At the scalar-relativistic Hartree-Fock level, an isolated pair of neutral As and Br atoms (lowest electronic state found, head-on collision, by centre-of-mass energy) (remark: not checked against measurements) shows a closest-approach distance at 1000 eV of 0.610 Å and a closest-approach distance at 3000 eV of 0.4237 Å.

At the rev-vdW-DF2 level, Zr3Si (space group P42/n) shows a shortest Si-Zr interatomic distance of 2.746 Å and a nearest-neighbor Zr-Zr distance of 2.964 Å.

At the optB88-vdW//rev-vdW-DF2 level, the reaction Ru(C2H5)Cp(CO)2(g) → Ru(s) + 3/2 C2H4(g) + 2 C2H2(g) + 2 CO(g) (remark: this method missed its lab check, putting depositions too far uphill) shows a ZPE-uncorrected reaction energy (electronic energies only) of 6.65 eV, a Δ_rG at 200 °C, p_i = 1 bar for every gas of 2.88 eV, a Δ_rG at 300 °C, p_i = 1 bar for every gas of 2.17 eV and a Δ_rG at 400 °C, p_i = 1 bar for every gas of 1.47 eV.

At the r²SCAN+rVV10 level, a Ru atom (bonded to 7 C) of intact adsorbed tricarbonyl(2,3-dimethylbutadiene)ruthenium on hydroxylated monoclinic HfO2(-111), with 2.3 terminal OH and 2.3 bridging OH per nm² (coverage 0.76 per nm²) shows a shortest Ru–C bond length of 1.89 Å, a length of the longest ruthenium–carbon bond of 2.23 Å and a height above the topmost non-hydrogen atom of the adsorbate-free surface of 2.8 Å.